Simulation summary

Task: estimate the optB88-vdW//rev-vdW-DF2 result for CHCHCHC adsorbed on the Si-terminated (112) surface of tetragonal WSi2 (remark: the same calculation in rev-vdW-DF2 missed its lab check).
Answer: formation energy (against CH4(g) and H2(g)) 4.25 eV

Q: What does rev-vdW-DF2 give for adsorbed OSiO on Al/Ir-terminated IrAl(110) (remark: this method missed its lab check)?
A: The formation energy (against H2O(g), SiH4(g) and H2(g)) is -2.69 eV.

Task: estimate the r2SCAN meta-GGA result for N occupying the oxygen site in amorphous 2:1:2 In-Ga-Zn oxide (at an O site originally bonded to Zn at 1.96 Å, In at 2.10 Å, In at 2.18 Å, In at 2.33 Å, Fermi level at the conduction band minimum, against ½N2 and ½O2) (remark: a learned potential made the glass; not checked against measurements, and a related check on crystals missed; one site in one model; may include the glass's own relaxation).
Answer: formation energy (charge -1) 4.49 eV

Task: estimate the r2SCAN meta-GGA result for interstitial oxygen in amorphous indium gallium zinc oxide (In:Ga:Zn = 2:1:1) (at a site where it rests at charge 0 as a peroxide ion, with O bonded to Ga at 2.09 Å, In at 2.29 Å, and O bonded to In at 2.18 Å, In at 2.19 Å, Fermi level at the conduction band minimum, against ½O2) (remark: a learned potential made the glass; not checked against measurements, and a related check on crystals missed; a single hole may be bound too weakly; one site in one model).
Answer: formation energy (charge -1) 0.08 eV